{"compound": "free pair of neutral chlorine and copper atoms", "system": "lowest electronic state found", "method": "scalar-relativistic r²SCAN", "energy gap between the two lowest electronic configurations found at 0.25 Å [eV]": 0.24, "energy gap between the two lowest electronic configurations found at 0.45 Å [eV]": 0.27, "energy gap between the two lowest electronic configurations found at 0.5 Å [eV]": 0.82}
{"compound": "tetragonal (P42/nmc) Hf0.5Zr0.5O2 with Y on 12.5% of the cation sites and compensating vacancies on 3.12% of the O sites", "system": "clamped to the polar phase's (111) plane at 0% biaxial strain, in its own lowest orientation, one quasi-random Hf14Zr14Y4O62 cell", "method": "DFT (LDA)", "remark": "the same calculation in r2SCAN+rVV10 missed its lab check; the tetragonal cell is distorted, and is tetragonal only on average", "mean static relative permittivity at constant strain": 28.0, "clamped static out-of-plane κ for a fourfold axis about 55° to the film normal": 27.1, "minimum principal value of the static relative permittivity tensor at fixed strain": 26.6, "middle principal static relative permittivity at fixed strain": 26.8, "maximum principal static dielectric constant, strain-clamped": 30.5}
{"compound": "otherwise H-covered Ge(001)-2×1", "system": "reaction Cl* + H* → HCl(g) (recombinative desorption) at neighbouring atoms of two dimers in one row (Ge-Cl and Ge-H), 2.56 nm² cell", "method": "rev-vdW-DF2//r²SCAN+rVV10", "remark": "r2SCAN+rVV10 missed its lab check on barriers; no saddle was found", "barrier height [eV]": 1.92}
{"compound": "GaAs (F-43m) with Se on 6.25% of the As sites (1.4×10²¹ cm⁻³)", "system": "periodic array of neutral dopants, at the undoped r2SCAN lattice, no spin-orbit coupling", "method": "TASK on r²SCAN geometries", "remark": "the same calculation in HSE06 missed its lab check", "calculated Δ(EC − EV) on doping for the host-like band edges [eV]": -0.039}
{"compound": "Ru interstitial in hydrogenated amorphous silicon (a-Si:H, 10 at.% H)", "system": "mean over cells' lowest sites", "method": "DD-PBE0 on r²SCAN geometries", "remark": "not checked against measurements; a learned potential made the glass; an electronic state is unsure; charge or spin leaves the guest in some cells", "(+1/+2) double donor level above the valence band [eV]": 0.00, "(0/+1) donor level above the valence band [eV]": 0.17}
{"compound": "amorphous phase of In-Ga-Zn-O with 1:1:4 cation stoichiometry", "system": "Ga atom (with a share of the trapped electrons; neighbours O at 1.84, 1.92 and 1.95 Å; nearest metal Zn at 2.35 Å; 2.82 Å from the defect) at interstitial H (charge -1; as a hydroxyl; nearest metals Zn at 2.3 Å, In at 2.6 Å, Ga at 2.7 Å, In at 2.8 Å and Ga at 2.8 Å)", "method": "LAK ΔSCF on r²SCAN geometries", "remark": "not checked against measurements; a learned potential made the glass; it may ionize in a larger cell; metals trap two of the electrons, and in HSE06 such forms are almost never as stable as charge +1; without the cell's charged background, about 0.2 eV higher per unit of positive charge", "EB(Ga 2p) − ⟨EB(Ga 2p, defect-free film)⟩ [eV]": -0.61}
{"compound": "amorphous InGaZnO₄ generated with a cooling rate of 3 K/ps", "system": "O atom (bonded to 1 In, 2 Ga and 1 Zn; 2.81 Å from the defect) at an O vacancy (charge 0; the missing O was bonded to 3 In; nearest metals In at 1.9 Å, In at 2.0 Å, In at 2.1 Å, Zn at 2.9 Å and Ga at 3.4 Å)", "method": "DFT-r2SCAN", "remark": "such values missed their lab check; a learned potential made the glass", "¹⁷O quadrupole coupling C_Q (eQV_zz/h) [MHz]": 3.11, "asymmetry parameter η of the electric field gradient tensor": 0.88}
{"compound": "layered hexagonal AlN co-doped with 25 cat% Mg and 12.5 cat% Ta, held flat", "system": "stress-free, one quasi-random Al30Mg12Ta6N48 cell", "method": "DFT-r2SCAN", "remark": "not checked against measurements", "cell parameter a [angstrom]": 3.409, "unit-cell dimension along the c axis [angstrom]": 4.230}